1. cubic Ge(111)/cubic ZrO2(111): r²SCAN+rVV10 work of separation 0.768 J/m2, minimum interfacial distance 1.92 Å, dipole potential step across the interface 1.04 eV
2. Fm-3m BaF2(111) on R-3c LaAlO3(01-12), fit 3: r²SCAN+rVV10 minimum interfacial distance 2.08 Å
3. cubic LiCl(100)/trigonal PtS2(0001) heterojunction: r²SCAN+rVV10 with HSE06 band edges ΔE_v (LiCl relative to PtS2) -1.99 eV, ΔE_c (LiCl relative to PtS2) 4.70 eV
4. cubic KBr(100)/tetragonal Ca4Sb2O(001) heterojunction: r²SCAN+rVV10 with HSE06 band edges ΔE_v (KBr relative to Ca4Sb2O) -3.63 eV, ΔE_c (KBr relative to Ca4Sb2O) 0.520 eV